Calculated properties

BaTiV2O8 (P-3m1), holes by r²SCAN + spin-orbit coupling => thermopower S with 1e+18 carriers/cm³ at 600 K 707 uV/K, thermopower S with 1e+19 carriers/cm³ at 600 K 508 uV/K, thermopower S with 1e+20 carriers/cm³ at 600 K 311 uV/K, thermopower S with 1e+21 carriers/cm³ at 600 K 133 uV/K
orthorhombic ordered Ba0.75Sr0.25O (Cmmm), p-type carriers by HSE06 + spin-orbit coupling => thermopower S with 1e+18 carriers/cm³ at 600 K 705 uV/K, thermopower S with 1e+19 carriers/cm³ at 600 K 508 uV/K, thermopower S with 1e+20 carriers/cm³ at 600 K 315 uV/K, thermopower S with 1e+21 carriers/cm³ at 600 K 154 uV/K